DFT results

formula & case & method & remark & result \\
\hline
zero-bias MIM junction of FE HfO2(111) (Pca2_1) with Ru(0001) on both sides & 10 cation planes thick, hcp Ru strained to fit the film, abrupt single-domain model, polarization counted from cubic fluorite, planes counted from the interface that the polarization points away from & r2SCAN+rVV10 & not checked against measurements & PDOS of cation plane 7 at the Fermi level 1.4e-05 per eV per cation; PDOS of cation plane 8 at the Fermi level 0.00030 per eV per cation; PDOS of cation plane 9 at the Fermi level 0.0062 per eV per cation; PDOS of cation plane 10 at the Fermi level 0.13 per eV per cation \\
NiSi2/HfO2/NiSi2 capacitor (polar Pca2_1 (001) film, (110) electrodes, short-circuited) & 8 cation planes thick, fluorite-type NiSi2 strained to fit the film, abrupt single-domain model, polarization counted from cubic fluorite, polarized from bottom to top, with one O moved from the film's outermost layer into the electrode at the top interface, one per 79 Å², neutral cell, planes counted from the interface that the polarization points away from & r2SCAN+rVV10 & not checked against measurements & PDOS of cation plane 7 at the Fermi level 0.0064 per eV per cation; PDOS of cation plane 8 at the Fermi level 0.10 per eV per cation \\
a shorted capacitor of wurtzite AlN (0001) between O-ended IrO2(101) electrodes & 8 cation planes thick, rutile IrO2 strained to fit the film, single domain, polarized from bottom to top, with one N vacancy in the outermost layer at the bottom interface, one per 50 Å², neutral cell, planes counted from the interface that the polarization points away from & r2SCAN+rVV10 & not checked against measurements; an electrode reconstructed & PDOS of cation plane 7 at the Fermi level 0.0025 per eV per cation; PDOS of cation plane 8 at the Fermi level 0.0070 per eV per cation \\
polar Pca2_1 Hf0.5Zr0.5O2(001) slab between the O faces of two IrO2(100) electrodes shorted together & 8 cation planes thick, ordered alloy, rutile IrO2 strained to fit the film, abrupt single-domain model, polarization counted from cubic fluorite, with 1/2 N added for each outermost cation at its top interface, polarized toward the top interface, planes counted from the interface that the polarization points away from & r2SCAN+rVV10 & not checked against measurements & PDOS of cation plane 7 at the Fermi level 0.0034 per eV per cation; PDOS of cation plane 8 at the Fermi level 0.049 per eV per cation \\